According to LDA, an antiparallel bilayer of CdI2-type CaCl2 on InSe midway between AbbA BaC and AbbA CbA stacking (site order bottom to top, uppercase = anion, coherently strained layers) (remark: not checked against measurements) has an E_rel (reference stacking: AbbA BaC) of 19.96 meV per unit cell, an interlayer gap Δz between the interfacial atomic planes of 3.055 Å and a Δφ (electrostatic potential in vacuum, above minus below) of 100.5 mV.

At the optB86b-vdW level, an antiparallel bilayer of PtSe2 on GaSe midway between AbbA BaC and AbbA CbA stacking (sites lettered from the bottom, anions in capitals, strained to a common lattice) (remark: not checked against measurements; sensitive to the choice of valence shells) shows an E_rel (reference stacking: AbbA BaC) of 13.82 meV per unit cell and an interlayer gap Δz between the interfacial atomic planes of 3.202 Å.

According to optB86b-vdW, an antiparallel bilayer of PtS2 on GaS midway between AbbA BaC and AbbA CbA stacking (site order bottom to top, uppercase = anion, coherently strained layers) (remark: not checked against measurements; sensitive to the choice of valence shells) has an E_rel (reference stacking: AbbA BaC) of 12.46 meV per unit cell and an interlayer gap Δz between the interfacial atomic planes of 3.128 Å.

According to optB86b-vdW, an antiparallel bilayer of HfS2 on GaS in AbbA AcB stacking (sites lettered from the bottom, anions in capitals, strained to a common lattice) (remark: not checked against measurements; sensitive to the choice of valence shells) has an E_rel (reference stacking: AbbA BaC) of 56.88 meV per unit cell and an interlayer gap Δz between the interfacial atomic planes of 3.597 Å.

According to HSE06-D3(BJ) on r2SCAN+rVV10 geometries, an antiparallel bilayer of SnS2 on GaS in AbbA CbA stacking (sites lettered from the bottom, anions in capitals, strained to a common lattice) (remark: not checked against measurements; sensitive to the layer spacing, which this method didn't relax) has an E_rel (reference stacking: AbbA BaC) of -2.45 meV per unit cell.

According to HSE06-D3(BJ) on r2SCAN+rVV10 geometries, an antiparallel bilayer of CdI2-type PbCl2 on InSe midway between AbbA BaC and AbbA CbA stacking (site order bottom to top, uppercase = anion, coherently strained layers) (remark: not checked against measurements; sensitive to the layer spacing, which this method didn't relax) has an E_rel (reference stacking: AbbA BaC) of 23.42 meV per unit cell.